* Al1 Ru1 (Pm-3m), C interstitial migration, highest saddle point along the three-dimensional migration path, C adjacent to 2 Ru and 2 Al: DFT (r2SCAN) shortest carbon-ruthenium distance 1.82 Å, shortest carbon-aluminum distance 2.04 Å, C offset from the nearest ideal Ru position 1.58 Å, jump length of C 1.49 Å
* C at the (10-11)[1-210] symmetric tilt boundary in hexagonal close-packed Ru, interstitial occupancy, solute areal density of 7.6×10¹⁴ cm⁻²: DFT (r2SCAN) (remark: the solute changed the boundary's structure) shortest carbon-ruthenium distance 1.93 Å, Bader charge of the C solute -0.74 e, solute-induced expansion normal to the boundary (relative to the clean boundary) 0.40 Å